First-principles data

Q: What does DFT (PBEsol) give for S4 Sc3 (space group No. 12) (-2.25% biaxial strain in the (010) plane)?
A: The average volume per atom is 18.7 A^3/atom.

Q: What does hybrid DFT (HSE06) give for SrAg2Te2 (space group I4/mmm)?
A: The calculated Eg^dir is 1.317 eV, the shear modulus (VRH average) is 12.31 GPa, the E_Hill is 33.74 GPa, the E − E(P-3m1) is 78.87 meV/atom, the polycrystalline Poisson's ratio ν (Hill average) is 0.370 and the polycrystalline P-wave velocity is 3.004 km/s.

Q: What does hybrid DFT (HSE06) give for S1 Ti2 (space group No. 194) (on the lattice of Hf2S)?
A: The electronic DOS in a window of about ±0.2 eV centered on the Fermi energy is 0.580 states/eV per atom.

Task: estimate the DFT (LDA) result for CaInAlSe4 (space group I-4) (+2% biaxial strain in the (100) plane, other dimensions held).
Answer: electron band mass 0.28 m0